| Crystal | System | Functional | Remark | O 1s BE shift (initial state only) vs. mean O BE of the defect-free film [eV] | Initial-state oxygen 1s core-electron binding energy minus that of the same atom without the defect [eV] |
|---|---|---|---|---|---|
| amorphous In-Ga-Zn oxide (In:Ga:Zn = 2:3:1) | O atom (bonded to 3 In and 1 Ga; 2.67 Å from the defect) at an O vacancy holding one H (charge +1; as H on metal; the missing O was bonded to 2 In and 2 Ga; nearest metals Ga at 1.9 Å, In at 2.3 Å, Ga at 2.5 Å, In at 2.8 Å and Ga at 3.6 Å) | r2SCAN meta-GGA | not checked against measurements; a learned potential made the glass; without the cell's charged background, about 0.2 eV higher per unit of positive charge; with the core hole its sign may differ | 0.32 | 0.34 |
| amorphous InGaZnO4 of low density (5.24 g/cm³) | O atom (bonded to 2 Ga and 2 Zn; 2.49 Å from the defect) at an O vacancy (charge 0; the missing O was bonded to 2 Ga and 1 Zn; nearest metals Ga at 1.3 Å, Ga at 1.5 Å, Zn at 3.1 Å, Ga at 3.9 Å and In at 3.9 Å) | r2SCAN meta-GGA | not checked against measurements; a learned potential made the glass; with the core hole its sign may differ | 0.36 | 0.01 |
| amorphous In-Zn mixed oxide with a molar In-to-Zn ratio of 1:1 | O atom (neighbours Zn at 1.90 Å (which has 4 O), Zn at 1.92 Å (3 O), In at 2.22 Å (5 O), Zn at 2.27 Å (5 O); 3.02 Å from the defect) at interstitial H (charge -1; as H on metal; nearest metals Zn at 1.6 Å, Zn at 1.6 Å, In at 2.9 Å, In at 2.9 Å and In at 3.2 Å) | r2SCAN meta-GGA | not checked against measurements; a learned potential made the glass; usually not the lowest form at this charge; includes a lasting rearrangement of the glass; without the cell's charged background, about 0.2 eV higher per unit of positive charge; with the core hole its sign may differ | -0.17 | -0.92 |
| amorphous In-Zn oxide (In:Zn = 1:5) | O atom (bonded to 1 In and 3 Zn; 3.86 Å from the defect) at an O vacancy holding two H (charge +2; as one H on metal and a hydroxyl; the missing O was bonded to 2 In and 2 Zn; nearest metals Zn at 1.9 Å, Zn at 1.9 Å, In at 2.6 Å, In at 2.9 Å and Zn at 3.3 Å) | r2SCAN meta-GGA | not checked against measurements; a learned potential made the glass; without the cell's charged background, about 0.2 eV higher per unit of positive charge; with the core hole its sign may differ | -0.08 | -0.10 |
| a-InGaZnO (In:Ga:Zn = 3:2:1) | O atom (bonded to 2 In and 1 Ga; 2.82 Å from the defect) at an O vacancy holding one H (charge +1; as H on metal; the missing O was bonded to 2 In and 2 Ga; nearest metals Ga at 1.8 Å, Ga at 2.1 Å, In at 2.5 Å, In at 2.6 Å and In at 3.6 Å) | r2SCAN meta-GGA | not checked against measurements; a learned potential made the glass; without the cell's charged background, about 0.2 eV higher per unit of positive charge; with the core hole its sign may differ | -0.31 | 0.23 |
| a-InGaZnO (In:Ga:Zn = 1:2:1) | O atom (bonded to 2 In and 2 Ga; 3.63 Å from the defect) at an O vacancy (charge +2; the missing O was bonded to 2 In, 1 Ga and 1 Zn; nearest metals In at 2.3 Å, In at 2.5 Å, Ga at 2.5 Å, Zn at 2.5 Å and In at 3.3 Å) | r2SCAN meta-GGA | not checked against measurements; a learned potential made the glass; without the cell's charged background, about 0.2 eV higher per unit of positive charge; with the core hole its sign may differ | 0.19 | 0.06 |
| amorphous In-Ga mixed oxide with a molar In-to-Ga ratio of 1:2 | O atom (neighbours Ga at 1.83 Å (which has 4 O), Ga at 1.85 Å (4 O), In at 2.09 Å (6 O); 3.5 Å from the defect) at an O vacancy (charge +2; the missing O was bonded to 1 In and 2 Ga; nearest metals In at 2.4 Å, Ga at 2.5 Å, Ga at 2.6 Å, Ga at 2.8 Å and Ga at 3.2 Å) | r2SCAN meta-GGA | not checked against measurements; a learned potential made the glass; includes a lasting rearrangement of the glass; without the cell's charged background, about 0.2 eV higher per unit of positive charge; with the core hole its sign may differ | -0.15 | -0.73 |
| amorphous Ga-Zn oxide (Ga:Zn = 2:1) | O atom (bonded to 3 Ga; 2.99 Å from the defect) at an O vacancy (charge 0; the missing O was bonded to 2 Ga and 1 Zn; nearest metals Ga at 1.5 Å, Ga at 1.6 Å, Zn at 2.4 Å, Zn at 3.1 Å and Ga at 3.2 Å) | r2SCAN meta-GGA | not checked against measurements; a learned potential made the glass; with the core hole its sign may differ | 1.01 | 0.11 |
| amorphous Ga-Zn oxide (Ga:Zn = 1:2) | O atom (of a hydroxyl; neighbours Zn at 2.00 Å (which has 4 O), Zn at 2.05 Å (4 O), Zn at 2.34 Å (5 O); H at 0.981 Å; 0.98 Å from the defect) at interstitial H (charge +1; as a hydroxyl; nearest metals Zn at 2.3 Å, Zn at 2.4 Å, Ga at 2.6 Å, Zn at 2.7 Å and Zn at 3.1 Å) | r2SCAN meta-GGA | not checked against measurements; a learned potential made the glass; includes a lasting rearrangement of the glass; without the cell's charged background, about 0.2 eV higher per unit of positive charge; with the core hole its sign may differ | 0.71 | 0.67 |
| amorphous In-Ga mixed oxide with a molar In-to-Ga ratio of 3:1 | O atom (bonded to 3 In; 2.44 Å from the defect) at interstitial H (charge +1; as a hydroxyl; nearest metals Ga at 2.4 Å, In at 2.6 Å, In at 2.7 Å, In at 3.4 Å and In at 3.6 Å) | r2SCAN meta-GGA | not checked against measurements; a learned potential made the glass; without the cell's charged background, about 0.2 eV higher per unit of positive charge; with the core hole its sign may differ | -0.16 | 0.28 |
| amorphous In-Ga-Zn oxide (In:Ga:Zn = 3:1:1) | O atom (bonded to 3 In and 1 Zn; 3.08 Å from the defect) at an O vacancy (charge +2; the missing O was bonded to 3 In; nearest metals In at 2.2 Å, In at 2.5 Å, In at 3.1 Å, Ga at 3.5 Å and In at 3.5 Å) | r2SCAN meta-GGA | not checked against measurements; a learned potential made the glass; without the cell's charged background, about 0.2 eV higher per unit of positive charge; with the core hole its sign may differ | 0.55 | 0.17 |
| amorphous In-Zn mixed oxide with a molar In-to-Zn ratio of 2:1 | O atom (bonded to 4 In; 3.61 Å from the defect) at an O vacancy (charge +2; the missing O was bonded to 3 In and 1 Zn; nearest metals In at 2.3 Å, In at 2.5 Å, In at 2.6 Å, In at 2.8 Å and Zn at 2.9 Å) | r2SCAN meta-GGA | not checked against measurements; a learned potential made the glass; includes a lasting rearrangement of the glass; without the cell's charged background, about 0.2 eV higher per unit of positive charge; with the core hole its sign may differ | 0.29 | -0.19 |
| amorphous Ga-Zn mixed oxide with a molar Ga-to-Zn ratio of 5:1 | O atom (bonded to 3 Ga; 3.08 Å from the defect) at an O vacancy (charge 0; the missing O was bonded to 3 Ga; nearest metals Ga at 1.5 Å, Ga at 1.5 Å, Ga at 2.4 Å, Ga at 2.9 Å and Ga at 3.3 Å) | r2SCAN meta-GGA | not checked against measurements; a learned potential made the glass; with the core hole its sign may differ | -0.81 | -0.10 |
| a-InGaZnO (In:Ga:Zn = 1:3:6) | O atom (bonded to 5 Zn; 2.78 Å from the defect) at an O vacancy holding one H (charge -1; as H on metal; the missing O was bonded to 1 Ga and 3 Zn; nearest metals Zn at 1.5 Å, Ga at 1.7 Å, Zn at 2.0 Å, Zn at 2.3 Å and Ga at 3.5 Å) | r2SCAN meta-GGA | not checked against measurements; a learned potential made the glass; metals trap two of the electrons, and in HSE06 such forms are almost never as stable as charge +1; without the cell's charged background, about 0.2 eV higher per unit of positive charge; with the core hole its sign may differ | -0.48 | -0.31 |
| amorphous Ga2O3 | O atom (bonded to 3 Ga; 3.39 Å from the defect) at an O vacancy with one H 2.3 Å away (charge -1; as H on metal; the missing O was bonded to 3 Ga; the metals nearest to the vacant site are Ga at 1.0 Å, Ga at 1.7 Å, Ga at 3.0 Å, Ga at 3.5 Å and Ga at 3.6 Å) | r2SCAN meta-GGA | not checked against measurements; a learned potential made the glass; metals trap two of the electrons; includes a lasting rearrangement of the glass; without the cell's charged background, about 0.2 eV higher per unit of positive charge; with the core hole its sign may differ | 0.03 | -0.43 |
| amorphous In-Ga oxide (In:Ga = 2:1) | O atom (bonded to 3 In and 1 Ga; 4.00 Å from the defect) at an O vacancy holding one H (charge -1; as H on metal; the missing O was bonded to 4 In; nearest metals In at 2.1 Å, In at 2.2 Å, In at 2.3 Å, In at 2.4 Å and Ga at 2.7 Å) | r2SCAN meta-GGA | not checked against measurements; a learned potential made the glass; it may ionize in a larger cell; metals trap two of the electrons, and in HSE06 such forms are almost never as stable as charge +1; without the cell's charged background, about 0.2 eV higher per unit of positive charge; with the core hole its sign may differ | 0.17 | 0.01 |
| amorphous In-Ga mixed oxide with a molar In-to-Ga ratio of 1:5 | O atom (bonded to 3 Ga; 3.50 Å from the defect) at interstitial H (charge -1; as a hydroxyl; nearest metals In at 2.5 Å, Ga at 2.6 Å, Ga at 2.6 Å, In at 3.0 Å and Ga at 3.2 Å) | r2SCAN meta-GGA | not checked against measurements; a learned potential made the glass; metals trap two of the electrons, and in HSE06 such forms are almost never as stable as charge +1; without the cell's charged background, about 0.2 eV higher per unit of positive charge; with the core hole its sign may differ | 0.20 | 0.02 |
| a-InGaZnO (In:Ga:Zn = 3:1:2) | O atom (bonded to 3 In and 1 Ga; 2.73 Å from the defect) at an O vacancy with one H 2.0 Å away (charge -1; as H on metal; the missing O was bonded to 3 In; the metals nearest to the vacant site are In at 1.7 Å, In at 1.7 Å, In at 2.2 Å, Ga at 3.6 Å and Ga at 3.6 Å) | r2SCAN meta-GGA | not checked against measurements; a learned potential made the glass; metals trap two of the electrons, and in HSE06 such forms are almost never as stable as charge +1; without the cell's charged background, about 0.2 eV higher per unit of positive charge; with the core hole its sign may differ | 0.68 | 0.38 |
| a-InGaZnO (In:Ga:Zn = 5:1:3) | O atom (bonded to 3 In and 1 Zn; 3.12 Å from the defect) at interstitial H (charge -1; as H on metal; nearest metals Zn at 1.7 Å, In at 1.9 Å, Zn at 2.5 Å, Ga at 2.9 Å and In at 3.2 Å) | r2SCAN meta-GGA | not checked against measurements; a learned potential made the glass; usually not the lowest form at this charge; without the cell's charged background, about 0.2 eV higher per unit of positive charge; with the core hole its sign may differ | 0.22 | -0.06 |
| a-InGaZnO (In:Ga:Zn = 1:1:4) | O atom (bonded to 1 In and 3 Zn; 3.93 Å from the defect) at interstitial H (charge -1; as a hydroxyl; nearest metals Zn at 2.4 Å, Ga at 2.6 Å, Zn at 2.6 Å, Ga at 2.7 Å and Zn at 2.8 Å) | r2SCAN meta-GGA | not checked against measurements; a learned potential made the glass; the structure isn't a minimum in HSE06; it may ionize in a larger cell; metals trap two of the electrons, and in HSE06 such forms are almost never as stable as charge +1; includes a lasting rearrangement of the glass; without the cell's charged background, about 0.2 eV higher per unit of positive charge; with the core hole its sign may differ | 0.15 | -0.09 |
| a-InGaZnO (In:Ga:Zn = 1:4:1) | O atom (bonded to 1 In, 1 Ga and 1 Zn; 2.01 Å from the defect) at interstitial H (charge -1; as a hydroxyl; nearest metals Ga at 2.5 Å, In at 2.7 Å, In at 2.8 Å, In at 3.2 Å and Ga at 3.2 Å) | r2SCAN meta-GGA | not checked against measurements; a learned potential made the glass; metals trap two of the electrons, and in HSE06 such forms are almost never as stable as charge +1; without the cell's charged background, about 0.2 eV higher per unit of positive charge; with the core hole its sign may differ | -0.03 | 0.13 |
| amorphous In-Ga mixed oxide with a molar In-to-Ga ratio of 1:1 | O atom (bonded to 1 In and 2 Ga; 3.83 Å from the defect) at an O vacancy (charge +2; the missing O was bonded to 1 In and 3 Ga; nearest metals Ga at 2.2 Å, Ga at 2.3 Å, Ga at 2.3 Å, In at 2.7 Å and Ga at 3.0 Å) | r2SCAN meta-GGA | not checked against measurements; a learned potential made the glass; without the cell's charged background, about 0.2 eV higher per unit of positive charge; with the core hole its sign may differ | -0.07 | 0.19 |
| a-InGaZnO (In:Ga:Zn = 1:3:2) | O atom (bonded to 2 Ga and 1 Zn; 3.63 Å from the defect) at an O vacancy holding one H (charge +1; as H on metal; the missing O was bonded to 2 Ga and 1 Zn; nearest metals Ga at 1.8 Å, Zn at 2.0 Å, Ga at 2.8 Å, Zn at 3.3 Å and Ga at 3.5 Å) | r2SCAN meta-GGA | not checked against measurements; a learned potential made the glass; includes a lasting rearrangement of the glass; without the cell's charged background, about 0.2 eV higher per unit of positive charge; with the core hole its sign may differ | -0.01 | 0.04 |
| amorphous Ga-Zn mixed oxide with a molar Ga-to-Zn ratio of 1:5 | O atom (bonded to 4 Zn; 3.28 Å from the defect) at interstitial H (charge -1; as a hydroxyl; nearest metals Zn at 2.2 Å, Zn at 2.4 Å, Zn at 2.4 Å, Zn at 2.4 Å and Zn at 2.8 Å) | r2SCAN meta-GGA | not checked against measurements; a learned potential made the glass; it may ionize in a larger cell; metals trap two of the electrons, and in HSE06 such forms are almost never as stable as charge +1; includes a lasting rearrangement of the glass; without the cell's charged background, about 0.2 eV higher per unit of positive charge; with the core hole its sign may differ | -0.22 | -0.27 |